DFT results

hexagonal CrTe4W [P-6m2] was studied in rev-vdW-DF2, where its DOS within ~0.2 eV of EF equals 0.409 states/eV per atom, its spin polarization near EF equals 68.23 % and its highest spin moment of any atom equals 2.291 μB.

AgAuSn [I4mm] was studied in DFT-PBE, where its DOS within ~0.2 eV of EF equals 0.270 states/eV per atom.

Within rVV10, tetragonal nickel disilicide [I4/mcm] is found to have a DOS within ~0.2 eV of EF of 0.345 states/eV per atom.

Within PBE+D3(BJ), trigonal SeSnTe [P3m1] (remark: doubtful) is found to have a DOS within ~0.2 eV of EF of 0.476 states/eV per atom.

monoclinic Al5CoCu [Cm] (under uniaxial strain of +2.4% in the [010] direction) was studied in LAK, where its DOS within ~0.2 eV of EF equals 0.326 states/eV per atom.

orthorhombic AlCo2Pt [Pmmm] was studied in DFT-PBE, where its DOS within ~0.2 eV of EF equals 1.139 states/eV per atom, its avg. Fermi velocity vF equals 2.387 10⁵ m/s, its spin polarization near EF equals -63.03 % and its highest spin moment of any atom equals 1.175 μB.

tetragonal Au2CsLi [P4/mmm] (2 GPa) was studied in MS2 (remark: doubtful), where its DOS within ~0.2 eV of EF equals 0.129 states/eV per atom.

rhombohedral Mo3N4Ti [R-3m] was studied in DFT (LDA), where its DOS within ~0.2 eV of EF equals 0.537 states/eV per atom.

Janus PtSSe (+1.6% isotropic strain within the (0001) plane) was studied in DFT (LDA) (remark: doubtful), where its DOS within ~0.2 eV of EF equals 0.161 states/eV per atom.

Within LDA (VWN), trigonal Ge2PbSnTe5 [P3m1] (+2% isotropic strain within the (0001) plane) (remark: doubtful) is found to have a DOS within ~0.2 eV of EF of 0.503 states/eV per atom.

Within PBEsol+D3, cubic indium(II) telluride [Fm-3m] (1 GPa) is found to have a DOS within ~0.2 eV of EF of 0.420 states/eV per atom.

Within DFT-PBEsol, cubic bismuth monotelluride [Fm-3m] (remark: doubtful) is found to have a DOS within ~0.2 eV of EF of 0.812 states/eV per atom and an avg. Fermi velocity vF of 11.72 10⁵ m/s.

Within DFT (LDA), rhombohedral Re2S3Se [R3m] (same cell size and shape as W2S3Se) is found to have a DOS within ~0.2 eV of EF of 0.860 states/eV per atom, a spin polarization near EF of 5.20 % and a highest spin moment of any atom of 0.159 μB.

Within DFT (r2SCAN), Sc2Ga2As3N [I4/mmm] is found to have a DOS within ~0.2 eV of EF of 0.159 states/eV per atom.

Within DFT-PBEsol, an isolated sheet of HfMoSe2Te2 is found to have a DOS within ~0.2 eV of EF of 0.579 states/eV per atom.

Within DFT-PBE, orthorhombic CoS4V [Cmmm] is found to have a DOS within ~0.2 eV of EF of 0.755 states/eV per atom.

Within PW91, an isolated sheet of HfS2Se2Ti (in-plane strain: +2%, biaxial) (remark: doubtful) is found to have a DOS within ~0.2 eV of EF of 0.075 states/eV per atom.

Within LAK, tetragonal CuO2Pb [P4/nmm] is found to have a DOS within ~0.2 eV of EF of 0.243 states/eV per atom.

Within PBE+D3(BJ), hexagonal CdN2Si [P-6m2] is found to have a DOS within ~0.2 eV of EF of 0.480 states/eV per atom and an avg. Fermi velocity vF of 3.723 10⁵ m/s.

Within DFT-PBEsol, a sheet of SnTe2 (remark: doubtful) is found to have a DOS within ~0.2 eV of EF of 0.500 states/eV per atom.

Within DFT-PBEsol, orthorhombic C3NbTa2 [Immm] (under uniaxial strain of -2.4% in the [100] direction) is found to have a DOS within ~0.2 eV of EF of 0.310 states/eV per atom, a strain energy Es of 10.49 meV atom⁻¹ and a σ (uniaxial, tension positive) of -12.83 GPa.

Within DFT-PBE, hexagonal caesium arsenide [P63/mmc] (remark: doubtful: it relaxed to a cell whose proportions differ from the given one's by over 8%) is found to have a DOS within ~0.2 eV of EF of 0.349 states/eV per atom.

Within DFT-PBEsol, orthorhombic NbSi2V [Pmmm] is found to have a DOS within ~0.2 eV of EF of 0.642 states/eV per atom and an avg. Fermi velocity vF of 4.944 10⁵ m/s.

rhombohedral NbO6PbTi2 [R32] was studied in DFT-PBE, where its DOS within ~0.2 eV of EF equals 0.516 states/eV per atom, its spin polarization near EF equals 28.30 % and its highest spin moment of any atom equals 0.262 μB.